{"formula": "SrPd2As2", "sg": "I4/mmm", "xc": "PET-OMAD-S (machine-learned potential)", "remark": "without LO-TO splitting", "highest zone-center phonon frequency [cm⁻¹]": 211}
{"formula": "Pb5STe4", "sg": "C2/m", "xc": "DFT (PBEsol)", "bulk modulus [GPa]": 47}
{"formula": "VAlC2", "sg": "P3m1", "xc": "r2SCAN meta-GGA", "resistivity from phonons at 300 K (in the basal plane) [μΩ cm]": 37.52, "resistivity from phonons at 300 K (along c) [μΩ cm]": 34.88, "electron-phonon coupling constant λ": 0.405, "electrons' mean free path at 300 K [nm]": 6.275}
{"formula": "YAl2", "sg": "P6/mmm", "case": "+1% biaxial strain in the (0001) plane", "xc": "r2SCAN meta-GGA", "lattice constant a [Å]": 4.560, "lattice constant c [Å]": 3.535, "density [g/cm³]": 3.727, "mean distance to the nearest neighbour [Å]": 2.812, "shortest distance from Y to its first shell of neighbours [Å]": 3.171, "longest distance from Y to its first shell of neighbours [Å]": 3.535, "measured": "unstrained YAl2 (Fd-3m): density = 3.933 g/cm³ (X-ray density)"}